{"compound": "RbMnSb", "space_group": "P4/nmm, no. 129", "method": "r2SCAN+rVV10", "Sb 5p orbital occupancy per atom": 4.6, "band center ε_5p − E_VBM of occupied Sb states [eV]": -1.88}